DFT results

crystal; space group; method; average volume per atom [Å^3/atom]
TaNiAl; Cmcm; DFT (r2SCAN); 13.9